Simulation summary

When a neutral Se vacancy (site 3 of 3) in a sheet of As4S3Se3 (30-atom cell, from the pure elements) is calculated with PET-OMAD-S (machine-learned potential), the formation energy is 1.10 eV.

We ran PET-OMat-S (machine-learned potential) on a neutral Ga monovacancy (site 2 of 2) in InGaAlN3 (Cm) (36-atom cell, chemical potentials of the pure elements) and found that its formation energy is 7.17 eV.

We ran r2SCAN+rVV10 on a neutral In monovacancy (next to 1 In and 3 S) in InGaSSe (P3m1) (48-atom cell, chemical potentials of the pure elements) (remark: doubtful: it includes the strain energy of another functional's geometry) and found that its formation energy is 2.94 eV.

We ran PET-OMat-S (machine-learned potential) on neutral antisite N on the P sublattice in Hf2Nb2C2PN (I4/mmm) (32-atom cell, chemical potentials of the pure elements) and found that its formation energy is -2.12 eV.

We ran PET-OMat-S (machine-learned potential) on a neutral Ga vacancy (next to 1 Ga and 3 S) in Ga2SeS (P-6m2) (32-atom cell, from the pure elements) (remark: doubtful: it includes the strain energy of another functional's geometry) and found that its formation energy is 2.80 eV.

We ran DFT-PBEsol on a neutral Li interstitial defect in SiGe (Cm) (-2% equibiaxial strain in (11-20) ∥ cubic {110}, supercell size: 32 atoms, μ at the Ge-rich limit) (remark: doubtful) and found that its formation energy is 0.15 eV.

We ran MACE-MPA-0+D3(BJ) (machine-learned potential) on a neutral S-on-In antisite (site 1 of 2) in InS (P-6m2) (32-atom cell, In-rich) and found that its formation energy is 3.67 eV.

We ran WC on a neutral N monovacancy (next to 6 Sc) in Sc3AlN4 (P4/mmm) (32-atom cell, chemical potentials of the pure elements) (remark: doubtful: it includes the strain energy of another functional's geometry) and found that its formation energy is 4.08 eV.

When neutral antisite Al on the Zn sublattice in ZnInAlS4 (R3m) (28-atom cell, chemical potentials of the pure elements) is calculated with DFT-PBE, the formation energy is -0.15 eV.

We ran DFT-PBEsol on a neutral Si vacancy (site 2 of 3) in ZrTi3Si3Ge (Pm) (32-atom cell, from the pure elements) and found that its formation energy is 2.64 eV.

We ran DFT-PBEsol on neutral antisite Pd on the Si sublattice (site 2 of 2) in palladium silicide (P31m) (27-atom cell, Si-rich growth conditions) and found that its formation energy is 5.45 eV.

When a neutral Se vacancy in CuGaSSe (Cc) (under +0.75% of biaxial strain in the (001) plane ({001} on the underlying tetragonal axes), 32-atom cell, from the pure elements) is calculated with WC (remark: doubtful: it includes the strain energy of another functional's geometry), the formation energy is 2.61 eV.

When a neutral O self-interstitial in PdNb2O3S3 (Cm) (27-atom cell, chemical potentials of the pure elements) is calculated with PBE+D3(BJ), the formation energy is -0.65 eV.

When neutral antisite Ge on the Sn sublattice in SnGeO4 (Pnc2) (24-atom cell, chemical potentials of the pure elements) is calculated with MACE-MPA-0 (machine-learned potential), the formation energy is 0.35 eV.

We ran PET-OMat-S (machine-learned potential) on a neutral O monovacancy in cesium superoxide (I4/mmm) (Cs-rich chemical potentials, 24 atoms per supercell, biaxial ε∥ = -2% in (001)) and found that its formation energy is 0.11 eV.

When neutral antisite Pt on the Al sublattice (11-fold site) in Pt2Al3 (P-3m1) (Al-rich chemical potentials, 45 atoms per supercell, biaxial ε∥ = -0.8% in (0001)) is calculated with DFT-PBE (remark: doubtful: it includes the strain energy of another functional's geometry), the formation energy is 3.95 eV.

When a neutral B interstitial defect in manganese sulfide (R-3m) (28-atom cell, Mn-rich growth conditions) is calculated with DFT (r2SCAN) (remark: doubtful: it includes the strain energy of another functional's geometry), the formation energy is 4.80 eV.

We ran DFT-PBEsol on neutral antisite Al on the In sublattice in InGaAl2N4 (Pm) (32-atom cell, chemical potentials of the pure elements) and found that its formation energy is -3.22 eV.

When neutral antisite Sb on the As sublattice in RuSbAs (Pmn2_1) (-1% biaxial strain in the (010) plane of the ordered structure, 24-atom supercell, referenced to the pure elements) is calculated with DFT-PBE, the formation energy is 0.46 eV.

We ran PW91 on a neutral Au-on-Pt antisite in Ba2PtAuAs2 (P-6m2) (24-atom cell, from the pure elements) (remark: doubtful: it includes the strain energy of another functional's geometry) and found that its formation energy is 0.19 eV.

When a neutral N vacancy (site 2 of 8) in Ge3Si3N8 (Cc) (28-atom cell, from the pure elements) is calculated with MS2 (remark: doubtful: it includes the strain energy of another functional's geometry), the formation energy is 4.62 eV.

When a neutral S monovacancy in a sheet of HfSTe (36-atom cell, chemical potentials of the pure elements) is calculated with SevenNet-0 (machine-learned potential), the formation energy is 3.34 eV.

We ran DFT-PBEsol on a neutral Ti monovacancy (site 1 of 2) in ZrTi4N5 (C2/m) (30-atom cell, chemical potentials of the pure elements) and found that its formation energy is 3.37 eV.

We ran SevenNet-0 (machine-learned potential) on a neutral P-on-In antisite (next to 3 As and 1 P) in In2PAs (R3m) (28-atom cell, from the pure elements) and found that its formation energy is 1.01 eV.